First-principles data

[HSE06 on r2SCAN geometries] a-InGaZnO4, O atom (bonded to 3 In; 3.29 Å from the defect) at an O vacancy holding one H (charge -1; as H on metal; the missing O was bonded to 3 In and 1 Zn; nearest metals Zn at 1.6 Å, In at 2.0 Å, In at 2.3 Å, In at 2.5 Å and Ga at 3.6 Å) (remark: such values missed their lab check; a learned potential made the glass; metals trap two of the electrons, and in HSE06 such forms are almost never as stable as charge +1): quadrupole coupling C_Q of ¹⁷O = 5.07 MHz